Computed values

r2SCAN + dilute-defect thermodynamics gives tetragonal Re2Al in I4/mmm (Al-rich by 0.2 at.%) (remark: this method missed its lab check on diffusion in compounds; the path's top is no true saddle, so the barrier is a little low) an effective activation energy at 300 °C of diffusion by the Re vacancy, formation plus migration (in the basal plane) of 4.38 eV.